Computed values

Crystal, Space group, Theory, Remark, Formation energy [eV/atom]
Ca2RuIrGaSi, Pmm2, WC, doubtful: it includes the strain energy of another functional's geometry, -0.63
InGaAlBSb4, #6, PET-OMat-S (machine-learned potential), -, 0.14
Hg6SSeTe4, #156, LDA, doubtful: it includes the strain energy of another functional's geometry, -0.13
ilmenite-type ZnSnO3, #148, PBEsol, -, -1.61